DFT results

formula & system & functional & remark & net GPC (Ru, 300 °C) [atoms/nm²] \\
\hline
AB-type thermal ALD of Ru on Ru(0001) (A = [RuCl2(CO)3]2, B = SiH4) & doses: 10 Pa for 2 s then 100 Pa for 10 s, with 5 s purges & a mean-field microkinetic model on r²SCAN+rVV10//rev-vdW-DF2 (worse than guessing on published processes) & this model missed its lab check; the model has no sink for the precursor's carbon, so any that stays limits growth; some by-products' volatility is assumed; self-limited growth & 26 \\